{"compound": "Mn2PI", "space_group": "Cm, No. 8", "method": "DFT (r2SCAN)", "remark": "doubtful", "mh* (harmonic average over directions) [mₑ]": 0.513}
{"compound": "WSSe", "system": "sheet, +0.75% biaxial strain in its plane", "method": "MS2", "remark": "doubtful", "electron affinity (EA) [eV]": 4.22}